First-principles data

With HSE, we obtain for a beryllium atom occupying a gallium lattice site paired with a missing gallium atom (BeGa–VGa) in wurtzite gallium nitride (P6₃mc) (charge -2, spin 1, about C1 symmetry, nucleus: Be with 4 N at 1.76 to 1.82 Å, part of the defect, 1.76 Å from the atom with the most spin) an isotropic ⁹Be hyperfine coupling a of 2.26 MHz, an axial ⁹Be hyperfine coupling b (A∥ = a + 2b) of -0.59 MHz, a quadrupole coupling eQVzz/h of ⁹Be of 0.17 MHz, a net spin on the atom (in its Voronoi cell) of -0.005 electrons, a net s spin on the atom (in its PAW sphere) of -0.003 electrons and a net p spin on the atom (in its PAW sphere) of -0.007 electrons.